We ran PBE0-D3(BJ)/SMD//B3LYP-D4 on the aqueous cleavage of the Si-O bond of SiF-O at a corner of the cube Si8O12, whose other corners bear H (a cluster model of SiO2) by H3PO4 (3 further explicit waters, etchant at 1 mol/L, associative path) (remark: this method missed its lab check) and found that its Gibbs free energy change for forming the intermediate adduct from the separated reactants at 25 °C is 52.5 kJ/mol and its G_rel of the second TS (Si–O bond rupture with 2 H transfers, 25 °C, isolated reactants = 0) is 67.1 kJ/mol.

When the aqueous reaction of HF with Zr(OH)3-NHZr(OH)3 (a model cluster for the oxidised surface of zirconium nitride) that breaks the Zr–N bond (3 further explicit waters, etchant at 1 mol/L, a path on which the metal first binds the new group) is calculated with ωB97M-V/C-PCM//B3LYP-D4 (remark: this method missed its lab check; includes the metal's uptake of water; the metal may hold too few waters; forms with a further bridge, which can be much lower, were left out), the ΔG(separated reactants → intermediate) at 25 °C, with the bond still intact and a new ligand other than water on the metal is -257.8 kJ/mol and the relative free energy of TS2 at 25 °C (Zr-N cleavage, separated reactants taken as zero) is -187.2 kJ/mol.